First-principles data

PBEsol on r²SCAN+rVV10 geometries run on perovskite modification of BaSnO3, (110) film at +2% biaxial strain, space group Cmmm, pseudocubic axes a ≤ b (remark: this method missed its lab check) finished: optical permittivity along a = 5.13, optical permittivity along b = 5.13, optical permittivity along c = 5.24
ωB97X-D3(BJ) run on gas-phase reaction between MoF6 and SiH3 yielding MoF5 and SiH3F by abstraction finished: Mo-F distance (reacting bond in the first reactant) = 1.82 Å, Mo-F Mayer bond order (reacting bond in the first reactant) = 0.97, Hirshfeld charge on the Mo in the first reactant = 1.15 e